First-principles data

We ran r²SCANh on α-Bi2O3 (space group P21/c) and found that its calculated min. direct gap is 3.66 eV, its calculated band gap with SOC is 3.18 eV, its mass per unit volume is 9.28 g/cc and its signed distance to the hull of all other phases (positive above) is -41 meV per atom. Measurements on Bi2O3 (P21/c) find a band gap of 2.8 eV (α, monoclinic) and a density of 9200 kg/m³ (bismite, 298 K). Measurements on Bi2O3 (β, tetragonal, P-421c) find a band gap of 2.58 eV.